Simulation summary

Q: What does DFT (PBEsol) give for MnFeCo2Ge2 (#26) ((1,1) superlattice)?
A: The net magnetic moment μ is 0.99 Bohr magnetons per atom.

Task: estimate the DFT (r2SCAN) result for CoAgPtNiAl4 (#47) ((1,1) superlattice).
Answer: net magnetic moment μ 0.15 Bohr magnetons per atom

Task: estimate the hybrid DFT (HSE06) result for Mg2LaSmCu4 (P-6m2) (1 + 1 superlattice).
Answer: net magnetic moment μ 0.79 Bohr magnetons per atom

Q: What does DFT (PBEsol) give for Co2NiCuAl2In2 (#25) ((1,1) superlattice)?
A: The net magnetic moment μ is 0.05 Bohr magnetons per atom.

Q: What does OFR2 give for KFeO3 (#221)?
A: The net magnetic moment μ is 0.81 Bohr magnetons per atom.

Task: estimate the DFT-LDA result for Hf2Ti2Fe3Ir (#99) ((2,2) superlattice) (remark: doubtful: the cells may be in different spin or electronic states, so their differences needn't come from the stated change).
Answer: net magnetic moment μ 0.00 Bohr magnetons per atom

Q: What does HSEsol give for Fe2CoNi2Ir7 (#35) ((2,2) superlattice)?
A: The net magnetic moment μ is 0.99 Bohr magnetons per atom.

Q: What does rev-vdW-DF2 give for ordered Hf0.5Ti0.5Cl3 (#162) (remark: doubtful: the k-mesh, or the interpolation on it, may be too coarse)?
A: The net magnetic moment μ is 0.07 Bohr magnetons per atom.

Q: What does DFT (PBEsol) give for Dy2VAsO8 (#119) ((1,1) superlattice)?
A: The net magnetic moment μ is 0.83 Bohr magnetons per atom.

Q: What does PBEsol+U+SOC give for NaCuMnTe2 (#156)?
A: The net magnetic moment μ is 1.00 Bohr magnetons per atom.

Task: estimate the SOGGA11 result for Co2Al2SiGe (P4mm) (1 + 1 superlattice) (remark: doubtful).
Answer: net magnetic moment μ 0.11 Bohr magnetons per atom

Task: estimate the LDA (VWN) result for Zr2Sc2Co3Ga (P4mm) (2 + 2 superlattice).
Answer: net magnetic moment μ 0.14 Bohr magnetons per atom